Simulation summary

monoclinic hafnium dioxide (P21/c, monoclinic), substitutional cadmium on the hafnium site, M_tot = 2 μ_B at q = +2, M_tot = 1 μ_B at q = +1 | DD-r²SCAN (remark: the same atoms are lower as another defect; such values missed their lab check) | photon energy of vertical emission on electron capture at charge +2, if radiative: 4.60 eV